Computed values

We ran DD-r2SCAN on carbon at the oxygen position in baddeleyite-type HfO2 (on O bonded to 3 Hf at 2.08 Å on average, magnetization 0 μB per cell at charge +4 and 1 μB per cell at charge +3, not the lowest-energy form at charge +4) (remark: it has rearranged away from the named sites; the host also self-traps holes; such values missed their lab check) and found that its emission linewidth at 0 K for hole capture by the +3 charge state is 0.57 eV. We ran r²SCAN on copper at the gallium position in GaN (total magnetization (μB): 3 for q = +1, 2 for q = 0) (remark: such values missed their lab check) and found that its PL FWHM (0 K, electron capture, initial charge +1) is 0.32 eV. We ran HSE on a carbon vacancy complexed with chlorine at the carbon position in 4H-SiC [P63mc] (both defect sites at hexagonal (h) C positions, net magnetization 1 μB in charge state +2 and 0 μB in charge state +1, with charge state +2 in a metastable structure) (remark: such values missed their lab check) and found that its PL FWHM (0 K, electron capture, initial charge +2) is 0.39 eV and its emission linewidth at 0 K for hole capture by the +1 charge state is 0.37 eV. We ran DD-r2SCAN on interstitial Be in diamond cubic Si [Fd-3m] (net spin 1 μB at charge +1 and 0 μB at charge 0, in a metastable form at charge 0) (remark: such values missed their lab check) and found that its PL FWHM (0 K, electron capture, initial charge +1) is 0.07 eV and its emission linewidth at 0 K for hole capture by the 0 charge state is 0.09 eV.